Computed values

Formula, System, Method, Remark, Result
clean silicon (001) surface with a 2×1 reconstruction, "reaction SiH3Cl(g) → SiH2Cl* + H* (dissociative adsorption) at neighbouring atoms of two dimers in one row (bare Si and bare Si), 2.36 nm² supercell", transition-state theory on HSE06-D3(BJ)//r²SCAN+rVV10, r2SCAN+rVV10 missed its lab check on barriers; the path was followed in a higher electronic state, "log10 r (r in s⁻¹ per free site), from the gas phase at 1 Torr and 400 °C 3.2; log10 r (r in s⁻¹ per free site), from the gas phase at 1 Torr and 600 °C 3.0; log10 r (r in s⁻¹ per free site), from the gas phase at 1 Torr and 800 °C 2.9; log10 r (r in s⁻¹ per free site), from the gas phase at 1 Torr and 1000 °C 2.9; log10 of the surface reaction rate constant in s⁻¹, starting from the adsorbed state, at 400 °C 9.9; log10 of the surface reaction rate constant in s⁻¹, starting from the adsorbed state, at 600 °C 10.5"
α-cristobalite SiO₂(101) with 4.9 F atoms per nm², "etch step (*O)SiF3 + H(g) → *O• + SiHF3(g) (H• breaking the last Si-O back bond, from the Si side; once the site has reacted with 2 HF), 1.63 nm² supercell", transition-state theory on r²SCAN+rVV10, this method missed its lab check on barriers; semilocal DFT tends to lower or remove radicals' barriers, "log10 r (r in s⁻¹ per free site) from the gas phase at 1 Torr, 25 °C -30.5; log10 r (r in s⁻¹ per free site) from the gas phase at 1 Torr, 250 °C -15.3; log10 r (r in s⁻¹ per free site) from the gas phase at 1 Torr, 600 °C -7.3"
clean silicon (001) 2×1 surface with one germanium atom in the nearest like top-layer site not bonded to the site, "reaction Si2H6(g) → Si2H5* + H* (dissociative adsorption) at the two atoms of one dimer (bare Si and bare Si), 2.36 nm² supercell", transition-state theory on RPBE//r²SCAN+rVV10, r2SCAN+rVV10 missed its lab check on barriers, "log10 r (r in s⁻¹ per free site), from the gas phase at 1 Torr and 400 °C -1.8; log10 r (r in s⁻¹ per free site), from the gas phase at 1 Torr and 600 °C -1.1; log10 r (r in s⁻¹ per free site), from the gas phase at 1 Torr and 800 °C -0.6; log10 r (r in s⁻¹ per free site), from the gas phase at 1 Torr and 1000 °C -0.2"
Ge(001)-(2×1) with all other surface sites capped by Cl, "reaction SiH4(g) → SiH3* + H* (dissociative adsorption) at the two atoms of one dimer (bare Ge and bare Ge), 2.56 nm² supercell", transition-state theory on RPBE//r²SCAN+rVV10, r2SCAN+rVV10 missed its lab check on barriers, "log10 r (r in s⁻¹ per free site), from the gas phase at 1 Torr and 300 °C -3.0; log10 r (r in s⁻¹ per free site), from the gas phase at 1 Torr and 400 °C -2.0; log10 r (r in s⁻¹ per free site), from the gas phase at 1 Torr and 500 °C -1.3"
otherwise H-passivated 4H-SiC(0001̄) surface with bilayer-high steps, "reaction SiCl4(g) → SiCl3* + Cl* (dissociative adsorption) at two neighbouring atoms of a step's edge (bare Si and bare Si), 2.62 nm² supercell", transition-state theory on HSE06-D3(BJ)//r²SCAN+rVV10, r2SCAN+rVV10 missed its lab check on barriers; a spin crossing wasn't calculated; a structure isn't fully relaxed; its electronic state is in doubt, "log10 r (r in s⁻¹ per free site), from the gas phase at 1 Torr and 1100 °C 2.7; log10 r (r in s⁻¹ per free site), from the gas phase at 1 Torr and 1350 °C 2.8; log10 r (r in s⁻¹ per free site), from the gas phase at 1 Torr and 1600 °C 2.8"